When Ga on Mg's site next to a vacancy of Mg in MgO (Fm-3m) (charge +2, spin 3/2, about C2v symmetry, nucleus: Mg with 6 O at 2.00 to 2.23 Å, 2.23 Å from the atom with the most spin, mean of 2 alike) is calculated with r2SCAN on HSE06 geometries (remark: the isotropic part lacks core polarization), the A$_{iso}$(²⁵Mg) is 1.53 MHz and the axial component b of the ²⁵Mg hyperfine tensor (A$_∥$ = A$_{iso}$ + 2b) is -0.22 MHz.

When the Mg–N complex (Mg$_{\mathrm{Al}}$–N$_{\mathrm{O}}$) in α-aluminum(III) oxide (R$\bar{3}$c) (charge -1, spin 1/2, about C1 symmetry, nucleus: Mg with 5 O at 1.93 to 2.12 Å and 1 N at 2.18 Å, part of the defect, 2.18 Å from the atom with the most spin) is calculated with DD-PBE0 on HSE06 geometries (remark: the isotropic part lacks core polarization), the A$_{iso}$(²⁵Mg) is -3.62 MHz and the axial component b of the ²⁵Mg hyperfine tensor (A$_∥$ = A$_{iso}$ + 2b) is -1.29 MHz.

We ran DD-PBE0 on HSE06 geometries on the Mg–N complex (Mg$_{\mathrm{In}}$–N$_{\mathrm{O}}$) in bixbyite diindium trioxide (Ia$\bar{3}$) (charge +2, spin 1, on the In site with 6 O at a mean 2.19 Å, about C1 symmetry, nucleus: Mg with 5 O at 1.99 to 2.16 Å and 1 N at 2.33 Å, part of the defect, 2.33 Å from the atom with the most spin) (remark: the isotropic part lacks core polarization) and found that its A$_{iso}$(²⁵Mg) is 1.86 MHz and its axial component b of the ²⁵Mg hyperfine tensor (A$_∥$ = A$_{iso}$ + 2b) is -0.16 MHz.

We ran HSE on Mg on Si's site next to Sc on Si's site in 4H-SiC (P63mc) (4H polytype, charge 0, spin 3/2, on the hexagonal site of Si and the quasi-cubic site of Si, about Cs symmetry, nucleus: Mg with 4 C at 2.08 to 2.12 Å, part of the defect, 2.08 Å from the atom with the most spin) (remark: the ground state is unsure; the isotropic part lacks core polarization) and found that its A$_{iso}$(²⁵Mg) is 9.25 MHz and its axial component b of the ²⁵Mg hyperfine tensor (A$_∥$ = A$_{iso}$ + 2b) is 0.82 MHz.

When the F–Mg complex (F$_{\mathrm{O}}$–Mg$_{\mathrm{Ti}}$) in rutile titanium(IV) oxide (P4$_2$/mnm) (charge 0, spin 1/2, about C1 symmetry, nucleus: Mg with 1 F at 2.01 Å and 5 O at 2.02 to 2.06 Å, part of the defect, 2.06 Å from the atom with the most spin) is calculated with HSE (remark: this charge is never the stable one; the isotropic part lacks core polarization), the A$_{iso}$(²⁵Mg) is 2.53 MHz and the axial component b of the ²⁵Mg hyperfine tensor (A$_∥$ = A$_{iso}$ + 2b) is -0.28 MHz.

We ran DD-PBE0 on HSE06 geometries on the Mg–Ti complex (Mg$_{\mathrm{Zr}}$–Ti$_{\mathrm{Zr}}$) in baddeleyite (zirconium(IV) oxide) (charge -1, spin 1/2, about C1 symmetry, nucleus: Mg with 6 O at 2.10 to 2.27 Å, part of the defect, 2.17 Å from the atom with the most spin) (remark: this charge is never the stable one; the isotropic part lacks core polarization) and found that its A$_{iso}$(²⁵Mg) is 2.22 MHz and its axial component b of the ²⁵Mg hyperfine tensor (A$_∥$ = A$_{iso}$ + 2b) is -0.26 MHz.